Calculated properties

With PET-OMat corrected by r2SCAN, by heating in classical dynamics, we obtain for terbium borate (space group R$\bar{3}$c, rhombohedral) (temperature: 1200) a temperature of the first symmetry change of the time-averaged structure in molecular dynamics with a DFT-corrected potential of 600 K.

With PET-MAD corrected by r2SCAN, by heating in classical dynamics, we obtain for CuScMo2O8 (space group C2/m) (temperature: 1200) a temperature of the first symmetry change of the time-averaged structure in molecular dynamics with a DFT-corrected potential of 112 K.

With PET-OMat corrected by r2SCAN, by heating in classical dynamics, we obtain for trigonal LaPrN2 (space group P3m1, #156) (temperature: 1200) a temperature of the first symmetry change of the time-averaged structure in molecular dynamics with a DFT-corrected potential of 562 K.

Calculations on Sr$_{2}$InNbO$_{6}$ (space group P2$_{1}$/c, monoclinic) with PET-MAD corrected by r2SCAN, by heating in classical dynamics yield a temperature of the first symmetry change of the time-averaged structure in molecular dynamics with a DFT-corrected potential of 712 K.